Formula; Symmetry; System; Functional; Result
CrSn2O6; P42/mnm; -; r²SCAN; ΔH_f -1.92 eV/atom
CdI2-type Te2Zr; -; +3.6% shear strain between [11-20] and [1-100]; optPBE-vdW; "density of states N(E) averaged over approximately E_F ± 0.2 eV 0.303 states/eV per atom; ⟨v_F⟩ 4.082 10⁵ m/s; E_strain 3.649 meV per atom; shear stress τ 0.982 GPa"
Cu2GeHgSe2Te2; Amm2; +1.2% uniaxial strain along [100]; GAM; V/N 28.9 Å^3/atom
Co3RhSc4; P4/mmm; -; r²SCAN; ΔH_f -0.47 eV/atom
BaGePt2; P6_3/mmc; -; HSE06; calculated band gap E_g 0.00 eV
NbWRu2Ni4Si10; C2; at 3 GPa; SevenNet-0 (machine-learned potential); V/N 14.1 Å^3/atom
CrPd3As2; Ibam; -; PET-OMat-S (machine-learned potential); ΔH_f -0.25 eV/atom
MoS3SeW; -; sheet, +1% uniaxial strain in its plane, at right angles to a shortest lattice vector; WC; calculated band gap E_g 1.62 eV